## Ti(N(CH3)2)2Cl2 adsorbed on Si/Ti-terminated C54-TiSi2(131) (axes a < b < c)
detailed balance with unit sticking on rev-vdW-DF2 results
remark: this method missed its lab check on binding energies
log₁₀ of the desorption rate coefficient in s⁻¹ at 200 °C: -12.9
log₁₀ of the desorption rate coefficient in s⁻¹ at 300 °C: -6.9
log₁₀ of the desorption rate coefficient in s⁻¹ at 400 °C: -2.7

## Al(CH3CH(CH2)CH3)F2 adsorbed on Al-terminated D023-ZrAl3(110)
detailed balance with unit sticking on r2SCAN+rVV10//rev-vdW-DF2 results
remark: the same calculation in rev-vdW-DF2 missed its lab check on binding energies
log₁₀ of the desorption rate coefficient in s⁻¹ at 200 °C: -7.0
log₁₀ of the desorption rate coefficient in s⁻¹ at 300 °C: -2.7
log₁₀ of the desorption rate coefficient in s⁻¹ at 400 °C: 0.4

## AlClF<sub>2</sub> adsorbed on the Al-terminated Ni<sub>2</sub>Al<sub>3</sub>(10-11) surface
detailed balance with unit sticking on r2SCAN+rVV10//rev-vdW-DF2 results
remark: the same calculation in rev-vdW-DF2 missed its lab check on binding energies
log₁₀ of the desorption rate coefficient in s⁻¹ at 200 °C: -12.1
log₁₀ of the desorption rate coefficient in s⁻¹ at 300 °C: -7.1
log₁₀ of the desorption rate coefficient in s⁻¹ at 400 °C: -3.5

## Al(dmap)(CH3)2 adsorbed on Al/Cu-terminated θ-CuAl2(101), dmap: 1-dimethylamino-2-propoxide
detailed balance with unit sticking on optB88-vdW//rev-vdW-DF2 results
remark: the same calculation in rev-vdW-DF2 missed its lab check on binding energies
log₁₀ of the desorption rate coefficient in s⁻¹ at 200 °C: 1.8
log₁₀ of the desorption rate coefficient in s⁻¹ at 300 °C: 4.6
log₁₀ of the desorption rate coefficient in s⁻¹ at 400 °C: 6.5

## AlH2Cp adsorbed on Al/Cu-terminated η2-CuAl(001) (axes b < c < a)
detailed balance with unit sticking on rev-vdW-DF2 results
remark: this method missed its lab check on binding energies
log₁₀ of the desorption rate coefficient in s⁻¹ at 200 °C: -4.5
log₁₀ of the desorption rate coefficient in s⁻¹ at 300 °C: -0.7
log₁₀ of the desorption rate coefficient in s⁻¹ at 400 °C: 2.0

## adsorbed Co(CH<sub>2</sub>CHCH<sub>2</sub>)(CO)<sub>3</sub> on Co(0001)
detailed balance with unit sticking on rev-vdW-DF2 results
remark: this method missed its lab check on binding energies; a ligand is bound by another atom than usual
log₁₀ of the desorption rate coefficient in s⁻¹ at 200 °C: -9.7
log₁₀ of the desorption rate coefficient in s⁻¹ at 300 °C: -4.7
log₁₀ of the desorption rate coefficient in s⁻¹ at 400 °C: -1.2

## Si<sub>2</sub>Cl<sub>6</sub> on the Sc/Si-terminated ScSi(010) surface (c < a < b setting)
detailed balance with unit sticking on rev-vdW-DF2 results
remark: this method missed its lab check on binding energies; some starts fell apart, so it may be short-lived
log₁₀ of the desorption rate coefficient in s⁻¹ at 200 °C: -22.9
log₁₀ of the desorption rate coefficient in s⁻¹ at 300 °C: -16.0
log₁₀ of the desorption rate coefficient in s⁻¹ at 400 °C: -11.2

## SiFI3/HfSi(210) (Si termination, lattice parameters b < c < a)
detailed balance with unit sticking on RPBE//rev-vdW-DF2 results
remark: the same calculation in rev-vdW-DF2 missed its lab check on binding energies; an adsorbate has partly split; some starts fell apart, so it may be short-lived
log₁₀ of the desorption rate coefficient in s⁻¹ at 200 °C: 2.9
log₁₀ of the desorption rate coefficient in s⁻¹ at 300 °C: 5.2
log₁₀ of the desorption rate coefficient in s⁻¹ at 400 °C: 6.7

## Al(EtCp)Cl2 adsorbed on Al/Ru-terminated RuAl(110)
detailed balance with unit sticking on r2SCAN+rVV10//rev-vdW-DF2 results
remark: the same calculation in rev-vdW-DF2 missed its lab check on binding energies; an adsorbate's ring lies on the surface, and has nearly left its metal; the slab's lower magnetic state isn't used
log₁₀ of the desorption rate coefficient in s⁻¹ at 200 °C: -20.1
log₁₀ of the desorption rate coefficient in s⁻¹ at 300 °C: -13.2
log₁₀ of the desorption rate coefficient in s⁻¹ at 400 °C: -8.4

## CH<sub>2</sub>CCHC(CH<sub>2</sub>)OH* on NiSi(010) (Ni/Si termination, cell with b < a < c)
detailed balance with unit sticking on rev-vdW-DF2 results
remark: this method missed its lab check on binding energies
log₁₀ of the desorption rate coefficient in s⁻¹ at 200 °C: -16.1
log₁₀ of the desorption rate coefficient in s⁻¹ at 300 °C: -9.9
log₁₀ of the desorption rate coefficient in s⁻¹ at 400 °C: -5.5

## BH<sub>2</sub>N(C(CH<sub>3</sub>)(NCH<sub>3</sub>))(CH<sub>3</sub>)(ads) on Ir(111)
detailed balance with unit sticking on rev-vdW-DF2 results
remark: this method missed its lab check on binding energies; a bond is so stretched that an adsorbate may be little more than its pieces; a lower, chelated state may have been missed; some starts fell apart, so it may be short-lived
log₁₀ of the desorption rate coefficient in s⁻¹ at 400 °C: -1.2

## CH3C(CH2)NH2 adsorbed on Al-terminated NiAl(100)
detailed balance with unit sticking on r2SCAN+rVV10//rev-vdW-DF2 results
remark: the same calculation in rev-vdW-DF2 missed its lab check on binding energies
log₁₀ of the desorption rate coefficient in s⁻¹ at 200 °C: -10.4
log₁₀ of the desorption rate coefficient in s⁻¹ at 300 °C: -5.3
log₁₀ of the desorption rate coefficient in s⁻¹ at 400 °C: -1.8

## SiI<sub>3</sub>OCH<sub>3</sub> on the Si-terminated ZrSi<sub>2</sub>(021) surface (axes c < a < b)
detailed balance with unit sticking on r2SCAN+rVV10//rev-vdW-DF2 results
remark: the same calculation in rev-vdW-DF2 missed its lab check on binding energies
log₁₀ of the desorption rate coefficient in s⁻¹ at 200 °C: 10.0
log₁₀ of the desorption rate coefficient in s⁻¹ at 300 °C: 11.3
log₁₀ of the desorption rate coefficient in s⁻¹ at 400 °C: 12.2

## Pt(CH3)3Cp adsorbed on Pt(111)
detailed balance with unit sticking on r2SCAN+rVV10//rev-vdW-DF2 results
remark: the same calculation in rev-vdW-DF2 missed its lab check on binding energies
log₁₀ of the desorption rate coefficient in s⁻¹ at 200 °C: 0.8
log₁₀ of the desorption rate coefficient in s⁻¹ at 300 °C: 3.8
log₁₀ of the desorption rate coefficient in s⁻¹ at 400 °C: 5.8